compound  symmetry  system  functional  result  experiment
MgGa2GeO6  Imma  -  r2SCAN  D_calc 5.37 g/cc; formation energy with respect to competing phases 63 meV atom⁻¹; E_coh 4.99 eV per atom  -
W2SiO6  P-1  -  r2SCAN  computed bandgap energy 1.1 eV  -
ZnB2O4  R-3  -  HSE06  mean atomic volume 8 Å³/atom  -
InI3  R-3  -  HSEsol  net magnetization 0.0 μB/atom  -
LaAlO3  Cmcm  -  r2SCAN  computed bandgap energy 3.7 eV  LaAlO3 (perovskite, R-3c): band gap = 5.6 eV
V12Al3C8  P63/mcm  -  r²SCAN+DMFT at 600 K with a fixed double counting  smaller of the magnetic-ion shares of the valence and conduction band edge states in DMFT, taken as 0 when no gap exists or a wide band sets it 0.00 %  -
TiV2O4  Fmm2  -  r²SCAN+U  heat of formation -2.6 eV per atom  -
Mn2WO5  P-1  -  r²SCAN+U  mean atomic volume 12 Å³/atom  -
Y2ZnRuO6  Pmmm  -  r2SCAN  net magnetization 0.0 μB/atom  -
HfO2  Pca21  -  r2SCAN  heat of formation -3.8 eV per atom  HfO2 (phase not stated): formation enthalpy = -1113 kJ/mol (298 K)
Au2SbI  C2/m  -  r²SCAN+rVV10  mean atomic volume 30 Å³/atom  -
Cs2Au2CdBi2  C2/m  start: HSE06  GW (G0W0@HSE06)  computed bandgap energy 2.2 eV  -
Ba4Mn2As2Te3  I4/mmm  -  r²SCAN+rVV10  incompressibility 42 GPa  -
Ba4CoS5  P21/c  -  r2SCAN  heat of formation -2.0 eV per atom  -
ordered Sr0.6Ca0.4O  P-3m1  -  r2SCAN  mean atomic volume 16 Å³/atom  -
RuAl2Ge  Pna21  non-spin-polarized  r2SCAN  mean atomic volume 16 Å³/atom  -
Ti2VCN2  Immm  -  r2SCAN  heat of formation -1.4 eV per atom  -
Al3MoO6  Pna21  -  r²SCAN+U  heat of formation -3.0 eV per atom  -
FeHfNS2  P3m1  -  r²SCAN+rVV10  D_calc 6.33 g/cc; formation energy with respect to competing phases 84 meV atom⁻¹; E_coh 5.73 eV per atom; DOS at the Fermi level 0.13 per eV per atom  -
Li2CuFeO4  I-4m2  -  r²SCAN+U  D_calc 4.74 g/cc; formation energy with respect to competing phases 17 meV atom⁻¹  -
BaLa3O3  P3m1  -  r2SCAN  D_calc 5.41 g/cc; formation energy with respect to competing phases 135 meV atom⁻¹; E_coh 5.69 eV per atom; DOS at the Fermi level 0.26 per eV per atom  -
CuNiFeKrS4  P21/c  -  r²SCAN+rVV10  largest site-resolved magnetic moment 3.23 Bohr magnetons; magnetisation μ0M 0.00 T; absolute spin polarisation at the Fermi level 0.00 %; energy change from FM to the most stable non-FM ordering -133 meV per magnetic atom  -
AuTaO4  Pmma  -  r2SCAN  D_calc 8.77 g/cc; E_coh 5.63 eV per atom  -
K3Ba3Fe8Co4As12  Cmmm  double counting: fixed, bands: r2scan, kelvin: 600  r²SCAN+DMFT at 600 K with a fixed double counting, paramagnetic  paramagnetic DMFT band gap 0.0 eV; DMFT long-time local moment along one axis in the paramagnetic state, maximum over sites 0.91 Bohr magnetons; largest instantaneous local magnetic moment along one axis from DMFT 2.07 Bohr magnetons  -
HoTi2Al  Pbcm  -  r2SCAN  mean atomic volume 20 Å³/atom  -
SiP2O7  P-1  -  r2SCAN  net magnetization 0.0 μB/atom  -
RbNaO  P4/nmm  -  the RPA on a second structure type (on r²SCAN's orbitals)  RPA relative energy of the half-Heusler phase 166 meV atom⁻¹; absolute RPA energy difference from the half-Heusler structure 166 meV atom⁻¹  -
Zn2SiO4  P4122  (001) surface plane  r2SCAN  ionisation energy 6.1 eV  -
Mn3FePt2  Cmmm  -  r2SCAN  D_calc 12.00 g/cc; formation energy with respect to competing phases 60 meV atom⁻¹; E_coh 4.77 eV per atom; DOS at the Fermi level 0.37 per eV per atom  -
SrMo2O4  P-1  -  r2SCAN  D_calc 6.34 g/cc; formation energy with respect to competing phases 56 meV atom⁻¹  -
Li2Sc3AsS4  R-3m  -  HSE06  computed bandgap energy 0.6 eV  -
FeRuPd2  I4/mmm  -  r2SCAN  heat of formation 0.1 eV per atom  -